Simulation summary

Formula & Case & Theory & Remark & O-vacancy filling reaction energy vs. ½F$_{2}$ (q$_{empty}$ = 0, q$_{filled}$ = +1, E$_{F}$ at CBM, favorable below zero) [eV] & O-vacancy filling reaction energy vs. ½F$_{2}$ (q$_{empty}$ = +2, q$_{filled}$ = +1, E$_{F}$ at CBM, favorable below zero) [eV] \\
\hline
F_O defect in amorphous InGaZnO$_{4}$ with a low mass density of 5.24 g cm⁻³ & on O site, pre-defect bond distances to Zn/In/In = 2.00/2.04/2.05 Å & HSE06 (relaxed in HSE06) & a learned potential made the glass; not checked against measurements; one site in one model & -3.75 & -4.08 \\